According to GAM, Sc substituting for Hf in Hf2Ti2Al3 in Cmmm (1 in 8) has a DOS within ~0.4 eV of E$_{F}$ of 0.646 states/eV per atom.